Computed values

compound & symmetry & case & method & remark & result \\
\hline
PdSi & Pnma & MnP structure with b < a < c, under uniaxial tensile stress in the [010] direction & r²SCAN & past the first instability in r2SCAN & lateral strain normal to both the tensile axis and [100] at 15% elongation -7.1 %; lateral strain normal to both the tensile axis and [100] at 17.5% elongation -8.7 %; lateral strain normal to both the tensile axis and [100] at 20% elongation -10.6 %; lateral strain normal to both the tensile axis and [100] at 21.2% elongation -11.6 %; lateral strain normal to both the tensile axis and [100] at 22.5% elongation -12.8 % \\
wurtzite AlN & P63mc & P on N's site, net spin 0 μB at charge +2 and 1 μB at charge +1, in a metastable form at charge +2 & HSE06 + one-dimensional multiphonon theory & a lower electronic state was found; one vibration describes it poorly; such values missed their lab check badly, and real capture can be far faster & σ$_p$(T = 300 K) for direct multiphonon capture of a hole at a defect of charge +1 8.6e-21 cm²; σ$_p$(T = 450 K) for direct multiphonon capture of a hole at a defect of charge +1 7.1e-19 cm²; direct multiphonon rate coefficient for hole capture at T = 300 K into the defect with initial charge q = +1 8e-14 cm³/s; apparent activation energy E$_σ$ for hole capture at charge +1, from the cross-section near 300 K 0.34 eV \\
shorted capacitor with a tetragonal BaTiO$_3$ (001) ferroelectric layer (P4mm) on SrRuO$_3$(001) with SrO termination and under Au(001) & - & 17 cation planes, TiO$_2$-terminated, cubic perovskite SrRuO$_3$ and fcc Au electrodes strained to the film, abrupt single-domain model, P down after spontaneous switching from P up & HSE06 band edges on the r2SCAN+rVV10 line-up & this method missed its lab check; sensitive to the k-mesh; a band edge is near the Fermi level in r2SCAN+rVV10, so carriers may spill into the film & electron SBH at the interface on the tail side of the polarization vector 0.56 eV; φ$_{Bn}$ at the interface where P points from the film into the electrode 0.55 eV; E$_F$ − E$_V$ at the interface that the polarisation points away from 2.77 eV; hole barrier height for polarization directed toward the interface 2.78 eV \\
(111)-oriented SrZrO$_3$/BaZrO$_3$ perovskite superlattice & - & repeat unit of 2 + 2 cation layers, cell fully relaxed in P$\bar{1}$, pseudocubic a, b, c from shortest to longest, fixed-cell monodomain response at 0 K & LDA & not checked against measurements & smallest eigenvalue of the static dielectric tensor 32.7; principal static dielectric constant ε$_2$ (ε$_1$ ≤ ε$_2$ ≤ ε$_3$) 38.4; static dielectric constant κ along the highest-permittivity principal axis 48.2 \\
amorphous indium gallium zinc oxide with an atomic ratio of In:Ga:Zn = 2:1:1 & - & In atom (bonded to 6 O; 3.80 Å from the defect) at an O vacancy with one H 2.3 Å away (charge -1; as H on metal; the missing O was bonded to 1 In and 2 Ga; the metals nearest to the vacant site are Ga at 1.7 Å, In at 1.7 Å, Ga at 2.2 Å, Zn at 3.2 Å and In at 3.2 Å) & HSE06 on r2SCAN geometries & such values missed their lab check, which had only other elements; a learned potential made the glass; it may ionize in a larger cell; metals trap two of the electrons, and in HSE06 such forms are almost never as stable as charge +1 & ¹¹⁵In C_Q -110 MHz \\
amorphous In-Ga-Zn oxide (In:Ga:Zn = 2:3:1) & - & Zn atom (bonded to 4 O; 3.02 Å from the defect) at an O vacancy holding two H (charge 0; as two H on metals; the missing O was bonded to 2 In and 1 Ga; nearest metals Ga at 1.8 Å, In at 2.1 Å, In at 2.5 Å, Ga at 3.0 Å and Zn at 3.0 Å) & r²SCAN & such values missed their lab check; a learned potential made the glass; the sign means little, as η is near 1 & QCC C_Q for Zn-67 -17.7 MHz; electric-field-gradient (EFG) asymmetry η 0.92 \\
rutile SnO$_2$ & P4$_2$/mnm & Ca$_{Sn}$ defect, M$_{tot}$ = 2 μ_B at q = 0, M$_{tot}$ = 1 μ_B at q = -1 & HSE & - & (0/-) defect level above the top of the valence band 0.89 eV; (0/-) defect level below the bottom of the conduction band 1.97 eV \\
hydroxylated α-Al$_2$O$_3$(1$\bar{1}$02) substrate with 4.1 × 10¹⁴ terminal and 4.1 × 10¹⁴ bridging OH groups per cm² & - & surface Al atom (bonded to 5 O, and to S of the adsorbate; 1.6 Å below the adsorbate-free surface's top heavy atom) beside intact adsorbed EtSH, coverage = 0.82/nm2 & PBEsol ΔSCF on r2SCAN+rVV10 geometries & its lab check passed, but had no case like this; its calibration, in a metal, may not carry over; at best metastable, as a reacted form is lower & Al 2p3/2 binding energy (referenced to the vacuum level of the adsorbate-free surface, calibrated to one measured line) 78.77 eV \\